First-principles data

[HSE06] LaPb in I41/amd, (001) surface, 16.6 Å film: density of states within about 0.2 eV of the Fermi level = 0.607 states/eV per atom
[PBEsol] intermetallic FePt5Zn4(110) surface in P4/mmm, tetragonal, slab thickness = 6.0 Å (remark: doubtful): density of states within about 0.2 eV of the Fermi level = 0.434 states/eV per atom, spin polarisation near the Fermi level = -44.26 %
[optB86b-vdW] Heusler TiPd2Al in Fm-3m: density of states within about 0.2 eV of the Fermi level = 0.858 states/eV per atom, mean Fermi velocity = 3.007 10⁵ m/s
[r²SCAN] Hf2O, (001) film, about 8 Å thick, with Ti for the outermost Hf: density of states within about 0.2 eV of the Fermi level = 0.853 states/eV per atom
[HSE06] Ti3Ru in Fm-3m, (110) surface, 4.4 Å film: density of states within about 0.2 eV of the Fermi level = 0.535 states/eV per atom, spin polarisation near the Fermi level = -21.55 %, largest spin moment on one atom = 1.571 μB
[HSE06] intermetallic Ti4WRu3(110) surface in P4/mmm, tetragonal, slab thickness = 10.8 Å: density of states within about 0.2 eV of the Fermi level = 0.699 states/eV per atom
[LDA] intermetallic Sc4ZrAg5(110) surface in P4/mmm, tetragonal, slab thickness = 9.5 Å: density of states within about 0.2 eV of the Fermi level = 1.103 states/eV per atom
[vdW-DF3-opt2] intermetallic Y5RhPd4(101) surface in P4/mmm, tetragonal, slab thickness = 13.5 Å: density of states within about 0.2 eV of the Fermi level = 0.579 states/eV per atom
[r²SCAN+SOC] intermetallic Y3Cu2Zn4(001) surface in C2/m, monoclinic, slab thickness = 7.6 Å: density of states within about 0.2 eV of the Fermi level = 0.916 states/eV per atom
[TM] InAlNSb in P3m1: density of states within about 0.2 eV of the Fermi level = 0.208 states/eV per atom
[AM05] intermetallic Ca3Pt2Au in Cmmm, orthorhombic: density of states within about 0.2 eV of the Fermi level = 0.296 states/eV per atom
[LDA] CsCl-type uranium antimonide(110) surface, slab thickness = 15.6 Å: density of states within about 0.2 eV of the Fermi level = 3.329 states/eV per atom, spin polarisation near the Fermi level = 79.73 %, largest spin moment on one atom = 2.398 μB
[HSE06] intermetallic TiMo(010) surface in Pmmn, orthorhombic, slab thickness = 4.7 Å: density of states within about 0.2 eV of the Fermi level = 0.732 states/eV per atom
[HSE06] tetragonal triuranium silicide(101) surface, slab thickness = 9.7 Å: density of states within about 0.2 eV of the Fermi level = 1.009 states/eV per atom
[LDA] vanadium silicide V7Si in I4/mmm, tetragonal: density of states within about 0.2 eV of the Fermi level = 1.392 states/eV per atom
[r²SCAN] MoSi2-type Au2Al(101) surface in I4/mmm, tetragonal, slab thickness = 15.6 Å: density of states within about 0.2 eV of the Fermi level = 0.220 states/eV per atom
[HSE06] ZrPd4Zn5 in P4/mmm, (110) surface, 8.7 Å film: density of states within about 0.2 eV of the Fermi level = 0.412 states/eV per atom
[r²SCAN+SOC] titanium niobium molybdenum carbide Ti2NbMoC4 in R-3m, rhombohedral, (11-20) slab, slab thickness = 4.6 Å: density of states within about 0.2 eV of the Fermi level = 0.460 states/eV per atom
[PBEsol] intermetallic Ti2TaMn(110) surface in P4/mmm, tetragonal, slab thickness = 4.2 Å: density of states within about 0.2 eV of the Fermi level = 1.307 states/eV per atom
[r²SCAN+SOC] ZrTaIr2 in P4/mmm, (110) surface, 4.2 Å film: density of states within about 0.2 eV of the Fermi level = 0.941 states/eV per atom
[HSE06] IrRhPd in P-3m1, (10-10) surface, 9.4 Å film: density of states within about 0.2 eV of the Fermi level = 0.894 states/eV per atom
[r²SCAN] intermetallic CaZn(11-20) surface in R-3m, rhombohedral, slab thickness = 8.7 Å: density of states within about 0.2 eV of the Fermi level = 0.908 states/eV per atom
[PBEsol] intermetallic MgScPtAu(110) surface in F-43m, cubic, slab thickness = 11.5 Å: density of states within about 0.2 eV of the Fermi level = 0.609 states/eV per atom
[PBEsol] intermetallic Sr6Rh2Ag(11-20) surface in P-31m, trigonal, slab thickness = 14.7 Å: density of states within about 0.2 eV of the Fermi level = 0.727 states/eV per atom
[BEEF-vdW] LaZn2In, (001) film, about 8 Å thick (on the ordered crystal's own axes), with Cd for the outermost In: density of states within about 0.2 eV of the Fermi level = 0.862 states/eV per atom
[optB88-vdW] intermetallic Au6CuIn2(001) surface in P4_2/mnm, tetragonal, slab thickness = 8.0 Å (remark: doubtful): density of states within about 0.2 eV of the Fermi level = 0.438 states/eV per atom
[r²SCAN] intermetallic CaCuBi(100) surface in P4/nmm, tetragonal, slab thickness = 11.3 Å: density of states within about 0.2 eV of the Fermi level = 0.120 states/eV per atom
[r²SCAN] scandium platinum silicide ScPt2Si in Cmcm, orthorhombic: density of states within about 0.2 eV of the Fermi level = 0.259 states/eV per atom
[r²SCAN] HfTaCN in R-3m: density of states within about 0.2 eV of the Fermi level = 0.275 states/eV per atom
[r²SCAN+SOC] intermetallic FeGa2Al6 in P-62m, hexagonal: density of states within about 0.2 eV of the Fermi level = 0.261 states/eV per atom, largest spin moment on one atom = 0.788 μB, largest orbital moment on one atom, in size = 0.015 μB
[r²SCAN] barium lanthanum oxide Ba3LaO4 in C2/m, monoclinic: density of states within about 0.2 eV of the Fermi level = 0.228 states/eV per atom
[PBEsol] intermetallic Mg3Pd4Al2(0001) surface in P-3m1, trigonal, slab thickness = 8.4 Å: density of states within about 0.2 eV of the Fermi level = 0.346 states/eV per atom